Computed values

| formula | case | theory | remark | full width at half maximum of the emission band at 0 K for hole capture at charge -4 [eV] |
|---|---|---|---|---|
| m-hafnium(IV) oxide | interstitial C atom (C_{i}), total magnetic moment 1 μB for q = -3 and 0 μB for q = -4, metastable configuration at q = -4 | DFT (r2SCAN) | one charge is never the lowest (negative U); the same atoms are lower as another defect; the host also self-traps holes; such values missed their lab check | 0.44 |